DFT results

NiAs-type NiTe (space group P6$_{3}$/mmc, No. 194), -0.5% biaxial strain in the (0001) plane by PBEsol -> ε$_{⊥}$ (normal to the (0001) plane) 0.474 %
Sn$_{3}$Si$_{5}$ (space group P$\bar{4}$3m, No. 215), at 2 GPa by r²SCAN -> cell volume per atom 24.6 Å^3/atom
AgIn (space group P4/mmm, No. 123), +2.4% biaxial strain in the (001) plane by PBE -> mean density of states in a window of roughly ±0.2 eV centred on E$_{F}$ 0.373 states/eV per atom, Fermi velocity averaged over the Fermi surface 11.65 10⁵ m/s, average in-plane normal stress (+ tensile, − compressive) 1.219 GPa
MgO, sheet by HSE06 -> calculated minimum direct energy gap 4.907 eV
beta-GaS, +1.5% biaxial strain in the (0001) plane by HSE06@PBE -> calculated minimum direct energy gap 2.167 eV [measured: unstrained GaS (P63/mmc): smallest direct gap = 2.8 eV (298 K, approximate one-photon absorption edge)]
Mg$_{2}$SnGeO$_{6}$ (space group R3, No. 146), -1% uniaxial strain along [11-20] by PBE -> unit cell dimension a 5.178 Å, lattice constant c 14.06 Å, theoretical density 5.161 g cm⁻³, average distance from each atom to its closest neighbor 1.972 Å, shortest Ge–neighbor distance in the first coordination shell 1.895 Å, distance from Ge to its farthest first-shell neighbor 2.003 Å
Ag$_{2}$Te (space group Cmce, No. 64) by PBE+D3(BJ) (remark: doubtful: it includes the strain energy of another functional's geometry) -> total energy with respect to the P21/c structure 67.13 meV per atom
Ta$_{2}$CN (space group P3m1, No. 156) by PBEsol (remark: doubtful) -> lattice constant c 5.866 Å